Computed values

| formula | symmetry | case | theory | remark | result |
|---|---|---|---|---|---|
| orthorhombic Ti2ZrTaW4Si4 | Amm2, No. 38 | - | PET-MAD-S 1.6 (machine-learned potential) | - | volume 15.1 Å³/atom |
| orthorhombic Y2Ga4ScAlN8 | Amm2, No. 38 | -1% [001] uniaxial strain | DD-r2SCANH | - | theoretical smallest direct gap 3.304 eV; median energy of the optical transitions 7.670 eV |
| monoclinic WO3 | P2_1/c, No. 14 | - | PBEsol | doubtful | hole mass (harmonic mean over directions) 1.802 m_e |
| orthorhombic Ba2SrY3Ag3Ga3 | Imm2, No. 44 | - | SevenNet-0 (machine-learned potential) | - | volume 28.2 Å³/atom |
| orthorhombic Rb2Ag2HfSe4 | C222, No. 21 | - | PBEsol | - | static dielectric constant 9.4 |
| tetragonal K2CuAuBr6 | I4/mmm, No. 139 | same cell size and shape as K2CuAuCl6 | r2SCAN | - | density of states within about 0.2 eV of the Fermi level 0.154 states/eV per atom |
| Ba8Cu3Pd3Zn2 | P1 | - | HSE06 | - | formation energy -0.31 eV/atom |
| tetragonal TiSiO4 | I4_1/a, No. 88 | +4.5% [110] uniaxial strain | G0W0+BSE | - | binding energy of the lowest direct exciton 0.648 eV; energy of the lowest bright exciton 3.307 eV; refractive index at 589 nm with excitons 2.432 |
| orthorhombic SnVF5 | Immm, No. 71 | ↑↓↑↓ spin stacking of (001) planes | HSE06 | - | net magnetic moment 0.00 μB/atom |
| hexagonal NaPuCO5 | P6_3/mmc, No. 194 | - | r2SCAN | doubtful | lowest optical phonon at the zone centre (negative if imaginary) -62.35 cm⁻¹ |
| Mg4Ag2Au4InHg | P2/m | - | PBEsol | - | volume 17.9 Å³/atom |
| orthorhombic PdNiCuIn | Pmmm, No. 47 | - | r2SCAN | - | theoretical band gap 0.00 eV |
| tetragonal LiAlSe2 | I-42d, No. 122 | - | HSE06 | - | mean electron effective mass 0.39 m_e |
| tetragonal Ti2Zr2O | P4/mmm, No. 123 | - | BEEF-vdW | - | volume 16.9 Å³/atom |
| CsGeO6Cl | P312 | - | r2SCAN | doubtful: two programs disagree under PBEsol | formation energy -0.57 eV/atom |
| orthorhombic Y4SiGeTe2 | Cmmm, No. 65 | - | HSE06 | - | theoretical band gap 0.00 eV |